At the r2SCAN meta-GGA level, Ga<sub>2</sub>NiRhBa (I-4m2) shows a resistivity times mean free path, ρλ (along c) of 14.86 10⁻¹⁶ Ω m².
According to rVV10, GaZnSc<sub>2</sub> (Fm-3m) has a density of states within about 0.2 eV of the Fermi level of 0.714 states/eV per atom and a mean Fermi velocity of 2.915 10⁵ m/s.
According to DFT (PBEsol), Cu<sub>3</sub>YAs<sub>2</sub> (P-3m1) (on the lattice of YCu3P2) has a calculated band gap of 0.00 eV.
According to PET-OMat-S (machine-learned potential), Zn<sub>3</sub>SiAl (P6<sub>3</sub>mc) (remark: doubtful: it relaxed to a cell whose proportions differ from the given one's by over 8%) has a volume of 15.5 Å³/atom.
According to PET-OMAD-S (machine-learned potential), BiZnBaBr (R-3m) (remark: without LO-TO splitting) has a highest zone-center phonon frequency of 133 cm-1.
According to WC, Pb<sub>2</sub>SeTe (I-42d) (remark: doubtful: it includes the strain energy of another functional's geometry) has a formation energy of -0.16 eV/atom.
According to SevenNet-l3i5 (machine-learned potential), VCu<sub>2</sub>KO<sub>4</sub> (I-42m) has a volume of 13.1 Å³/atom.
At the HISS level, AlKSiO<sub>4</sub> (I-4) (+2.4% biaxial strain in the (110) plane) shows a calculated band gap of 7.16 eV.